Simulation summary

At the r2SCAN+rVV10 level, Fm-3m Pd(100) on Pnma Ca2GeO4(010) shows a shortest distance across of 2.16 Å and an interface dipole of 1.94 eV.